formula  symmetry  system  functional  remark  result
Nb/W(211) (single adatom)  -  -  DFT-PBEsol  -  closest W separation at the diffusion saddle point (lowest-barrier hop) 2.46 angstrom; vertical distance above the clean surface's outermost atom at the saddle of the minimum-barrier hop 1.18 angstrom; QTAIM (Bader) charge at the saddle point of the lowest-barrier hop 0.36 e; magnitude of the adatom's Hirshfeld spin moment at the transition state of the lowest-barrier hop 0.00 Bohr magnetons
interstitial O in amorphous InGaZnO4 of low density (5.53 g/cm³)  -  at a site where it rests at charge 0 as a peroxide ion, with O bonded to Zn at 2.00 Å, In at 2.16 Å, and O bonded to Zn at 2.06 Å, Zn at 2.11 Å, In at 2.28 Å  DD-PBE0  a learned potential made the glass; not checked against measurements, and a related check on crystals missed; a single hole may be bound too weakly; one site in one model  Ec − ε(-/0) 0.93 eV; ε(-/0) − Ev 2.74 eV
the reaction HfF4(g) + 1/2 Si2Cl6(g) + 7/2 H2(g) → HfSi(s) + 3 HCl(g) + 4 HF(g)  -  -  RPBE//rev-vdW-DF2  this method missed its lab check, putting depositions too far uphill  reaction energy from total electronic energies 6.89 eV; Gibbs reaction energy at 200 °C, all gases at 1 bar each 5.77 eV; Gibbs reaction energy at 300 °C, all gases at 1 bar each 5.48 eV; Gibbs reaction energy at 400 °C, all gases at 1 bar each 5.20 eV
alpha-Al2O3  R-3c  Ta on Al's site, net spin 2 μB at charge 0 and 3 μB at charge -1  DFT-HSE06  such values missed their lab check  emission linewidth at 0 K for hole capture by the -1 charge state 0.71 eV
metathesis reaction WOF4 + Al(C2H5)3 → WO(C2H5)F3 + Al(C2H5)2F in the gas phase  -  -  ωB97M-V//ωB97X-D3(BJ)  -  Eckart tunneling correction factor for the highest transition state at 100 °C 1; Eckart tunneling correction factor for the highest transition state at 200 °C 1; Eckart tunneling correction factor for the highest transition state at 300 °C 1; Eckart tunneling correction factor for the highest transition state at 400 °C 1
adsorbed BH3 on Mo(110) (cyclopentadienyl precoverage 2.3 nm⁻²)  -  supercell area of 1.75 nm²  RPBE//rev-vdW-DF2  the same calculation in rev-vdW-DF2 missed its lab check on clean surfaces  adsorption energy E_ads (negative = bound) -2.38 eV
periclase (magnesium oxide)  -  Sc replacing Mg (ScMg), charge 0, spin 1/2, about D4h symmetry, nucleus: Sc with 6 O at 2.14 to 2.21 Å, part of the defect and with the most spin  DD-PBE0 on HSE06 geometries  -  atomic spin population (Voronoi partitioning) 0.761 electrons
C2H6/Pd(111), clean surface  -  0.95 intact molecules per nm²  r2SCAN+rVV10  this method missed its lab check  adsorption energy (negative if bound) -0.43 eV
a-In-Ga-O (cation ratio In:Ga = 2:1)  -  O atom (of a hydroxyl; neighbours Ga at 1.93 Å (which has 6 O), In at 2.08 Å (5 O); H at 1.011 Å; 1.01 Å from the defect) at an O vacancy holding two H (charge +2; as one H on metal and a hydroxyl; the missing O was bonded to 2 In and 2 Ga; nearest metals Ga at 1.8 Å, Ga at 1.9 Å, In at 2.7 Å, In at 3.2 Å and Ga at 3.5 Å)  DFT-r2SCAN  such values missed their lab check; a learned potential made the glass; includes a lasting rearrangement of the glass  C_Q (e²qQ/h) of ¹⁷O 5.91 MHz; EFG asymmetry parameter η 0.29
non-crystalline In–Ga–Zn oxide with [In]:[Ga]:[Zn] = 2:1:2  -  O atom (of a hydroxyl; neighbours Zn at 2.07 Å (which has 4 O), In at 2.13 Å (6 O), In at 2.19 Å (5 O); H at 0.998 Å; 1.0 Å from the defect) at interstitial H (charge +1; as a hydroxyl; nearest metals Zn at 2.4 Å, Zn at 2.4 Å, In at 2.5 Å, In at 2.6 Å and Ga at 2.7 Å)  r2SCAN ΔSCF  a learned potential made the glass; without the cell's charged background, about 0.2 eV higher per unit of positive charge  ΔEB(O 1s) with respect to the pristine-film O average 1.64 eV
MgZnO2, Pmc2₁ phase, with 6.25% of Mg replaced by Sn (1.3 × 10^21 cm^-3)  -  periodically doped ordered alloy, neutral impurities, r2SCAN cell parameters from before doping, excluding SOC  TASK on r2SCAN geometries  not checked against measurements; the conduction band edge is ill-defined  shift of the lowest split CBM level upon doping -2.283 eV; unfolded spectral weight of the lowest component of the split conduction band minimum 21 %; energy of the second-lowest split conduction-band-edge level in the doped crystal relative to the undoped edge 0.423 eV; spectral weight of the first excited sublevel of the split conduction band minimum (CBM) 76 %
V_O with added S near the a-ZrO2/a-Al2O3 interface  -  depth in a-Al2O3 = 0.1 Å, relative to interface 1  DFT-HSE06  one site in one model; a metastable level; includes a wider rearrangement of the stack; an unsure charge correction; this method missed its lab check  defect level (+4/+3) above EV of a-ZrO2 2.41 eV; defect level (+3/+2) above EV of a-ZrO2 1.45 eV
bare hexagonal La2O3(0001) surface  -  surface O atom (bonded to 4 La; 1.1 Å below the adsorbate-free surface's top heavy atom) beside reacted H2S (split into SH (on La) and H (on O)), at a coverage of 0.83/nm²  PBEsol ΔSCF on r2SCAN+rVV10 geometries  its lab check passed, but had no case like this; other products may be lower; a little less sure, as it converged slowly  binding energy Eb of the oxygen 1s level with respect to the vacuum level of the surface without adsorbates (calibrated to one measured line) 533.20 eV
a shorted capacitor of polar (Pca21) Hf0.5Zr0.5O2 (111) between Ru(0001) electrodes  -  6 cation planes thick, ordered alloy, hcp Ru strained to fit the film, abrupt single-domain model, polarization counted from cubic fluorite, with In in place of all the outermost cations and 1/2 O removed for each outermost cation at its top interface, polarized toward the top interface, planes counted from the interface that the polarization points away from  r2SCAN+rVV10  not checked against measurements  polar cation–anion off-centring along the film normal in cation layer 1 0.19 angstrom; polar cation–anion off-centring along the film normal in cation layer 2 0.22 angstrom; polar cation–anion off-centring along the film normal in cation layer 3 0.21 angstrom; polar cation–anion off-centring along the film normal in cation layer 4 0.21 angstrom; polar cation–anion off-centring along the film normal in cation layer 5 0.22 angstrom
6-atom rhenium nucleus on the surface of monolayer WS2  -  most stable structure located, not reacted with the substrate  rev-vdW-DF2  the same calculation in r2SCAN+rVV10 missed its lab check; the intact adatom is only metastable  Eb = [n E_adatom/slab − E_cluster/slab − (n − 1) E_slab]/n 3.57 eV; E_(N−1) + E1 − EN (adsorbed clusters and isolated adatom) 4.79 eV
otherwise hydrogen-covered silicon (001)-(2×1) surface with SB steps in the rebonded configuration  -  reaction SiCl3* + H* → SiCl2* + HCl(g) (elimination from an adsorbed fragment; the group's Cl leaves with the other site's H, and its Si atom bonds to that site) at two neighbouring rebonded atoms at a step's foot (Si-SiCl3 and Si-H), 4.73 nm² supercell  r2SCAN+rVV10  -  formed Si-Si bond length in the final state (FS) 2.40 angstrom